Simulation summary

Calculations on a (10-11)-oriented surface of CoFe6 (space group No. 166) with r2SCAN yield a surface energy of 2.77 J/m². Calculations on a (1 0 0)-oriented surface of Pt3Fe13 (space group No. 221) with r2SCAN yield a surface energy of 2.51 J/m². Calculations on a (1 0 4)-oriented surface of In3CuMg4 (space group No. 123) with r2SCAN yield a surface energy of 0.60 J/m². With r2SCAN, we obtain for a (0001)-oriented surface of YLi4As2 (space group No. 166) a surface energy of 0.54 J/m². With r2SCAN, we obtain for the (100) surface of Na6PdF8 (space group Fm-3m) a surface energy of 0.33 J/m². Calculations on a (1 5 0)-oriented surface of beta-tungsten monoboride (space group No. 63) with r2SCAN yield a surface energy of 2.79 J/m². Calculations on a (0 1 0)-oriented surface of AlCdSbTe (space group No. 29) with r2SCAN yield a surface energy of 0.21 J/m². Calculations on a (0001)-oriented surface of Dy2CF2 (space group No. 164) with r²SCAN+rVV10 yield a surface energy of 0.57 J/m². Calculations on a (1 0 0)-oriented surface of RuNbB (space group No. 51) with r2SCAN yield a surface energy of 3.00 J/m². With r²SCAN+rVV10, we obtain for a (1 1 0)-oriented surface of ordered Mg0.25Hg0.75Te (space group No. 215) a surface energy of 0.31 J/m². Calculations on a (1 0 1)-oriented surface of Mo2Sm2C3 (space group No. 12) with r2SCAN yield a surface energy of 1.79 J/m². With r2SCAN, we obtain for a (1 1 1)-oriented surface of Mo7Ti (space group No. 229) a surface energy of 3.23 J/m². Calculations on a (3 1 1)-oriented surface of AlAgCs2Cl6 (space group No. 225) with r2SCAN yield a surface energy of 0.21 J/m². With r2SCAN, we obtain for a (1 1 2)-oriented surface of RhPrGe3 (space group No. 107) a surface energy of 1.03 J/m². With r2SCAN, we obtain for a (10-11)-oriented surface of GdLaO2 (space group No. 166) a surface energy of 1.08 J/m². With r2SCAN, we obtain for a (1 2 0)-oriented surface of RuEuB4 (space group No. 55) a surface energy of 2.33 J/m². Calculations on a (11-21)-oriented surface of Rh6NaAs4 (space group No. 187) with r2SCAN yield a surface energy of 1.37 J/m². Calculations on a (10-14)-oriented surface of rhombohedral C3S (space group No. 160) with r2SCAN yield a surface energy of 1.16 J/m². With r2SCAN, we obtain for a (1 0 1)-oriented surface of perovskite TcCaO3 (remark: may be polar) a surface energy of 1.51 J/m². With r²SCAN+rVV10, we obtain for a (1 1 0)-oriented surface of Mo5Ta6Ti (space group No. 123) a surface energy of 2.96 J/m². Calculations on a (0 0 1)-oriented surface of monoclinic ScSr2SbO6 with r²SCAN+rVV10 yield a surface energy of 1.51 J/m². Calculations on a (1 1 0)-oriented surface of PtTi3 (space group No. 223) with r2SCAN yield a surface energy of 2.28 J/m². Calculations on a (0 0 1)-oriented surface of Au2PdY (space group No. 59) with r2SCAN yield a surface energy of 1.02 J/m². Calculations on a (2 1 0)-oriented surface of LaTeCl (space group No. 62) with r²SCAN+rVV10 yield a surface energy of 0.62 J/m². With r2SCAN, we obtain for a (0 0 1)-oriented surface of Bi3SbO7 (space group No. 63) a surface energy of 0.65 J/m². With r2SCAN, we obtain for a (1 0 0)-oriented surface of InPd5P (space group No. 123) a surface energy of 1.48 J/m². Calculations on the (0001) surface of Sr2Rh12Si7 (space group P-6) with r2SCAN yield a surface energy of 1.74 J/m². Calculations on a (1 -1 2)-oriented surface of Ti3MgLa2Ca2O12 (space group No. 1) with r2SCAN yield a surface energy of 1.28 J/m². Calculations on a (2 1 1)-oriented surface of Ni8Fe (space group No. 139) with r2SCAN yield a surface energy of 2.52 J/m². With r2SCAN, we obtain for the (211) surface of Ta2SbO6F (space group Imma) (remark: perhaps lowered by a distortion) a surface energy of 0.45 J/m². Calculations on a (1 1 1)-oriented surface of ZrNd2CaN4 (space group No. 42) with r2SCAN yield a surface energy of 1.18 J/m². With r2SCAN, we obtain for a (1 0 -1)-oriented surface of trisodium antimonate (space group No. 13) a surface energy of 0.67 J/m².